[PBE+D3(BJ)] TiPtSe3Te (space group Cm), sheet, 2 layers: average nearest-neighbor distance ⟨d_NN⟩ = 2.511 angstrom, thickness t measured between outermost atomic centres = 9.470 angstrom, mean interlayer spacing ⟨d⟩ = 6.049 angstrom
[DFT-PBE] monoclinic Hf2Zr2C3N (space group C2/m), Nb on the Zr site, 12.5% Nb-doped, at a (10-10) biaxial strain of +0.8% (ordered structure's axes): density of states within about 0.4 eV of the Fermi energy = 0.210 states/eV per atom
[DFT (LDA)] GeS, P on the S site in a sheet, sublattice concentration 1/16: WF = 4.85 eV
[rSCAN] Pt2TeS3, sheet: ionization energy = 6.03 eV
[PET-OMat-S (machine-learned potential)] cubic GeSb (space group Fm-3m): atomic volume = 24.8 Å3/atom
[DFT-PBEsol] tetragonal InBi (space group P4/nmm): unit-cell parameter a = 4.873 angstrom, lattice parameter c = 4.910 angstrom, calculated density = 9.224 g/cm³, average nearest-neighbor distance ⟨d_NN⟩ = 3.103 angstrom, shortest interatomic distance = 3.103 angstrom [observed: a = 5.015 Å (tetragonal PbO (B10) type, X-ray diffraction)]
[DFT (r2SCAN)] (10-10)-oriented trigonal HfZr2S6 surface (space group P-3m1), film thickness 8.1 Å: surface energy = 0.12 J m-2
[DFT-PBEsol] orthorhombic MgZnGeO4 (space group Imma), F on the O site (next to 1 Ge, 1 Mg and 2 Zn), sublattice concentration 1/16 (remark: doubtful): total spin magnetic moment of the cell = 0.235 μ_B, maximum site-projected spin moment = 0.033 μ_B